orthorhombic K2HfS3 (Cmc21) was studied in DFT-r2SCAN, where its total magnetic moment per atom equals 0.00 μ_B/atom.

rhombohedral Li2MgTi3O8 (R-3m) was studied in r2SCAN+U, where its total magnetic moment per atom equals 0.00 μ_B/atom.